With r²SCAN with spin–orbit coupling, we obtain for GaCaF₅ in C2/c, no. 15 a hole-band spin splitting of 0.00 meV, an α (VB spin splitting) of 0.00 eV Å, a conduction band spin-splitting energy of 0.00 meV and a conduction-band spin-splitting constant α of 0.00 eV Å.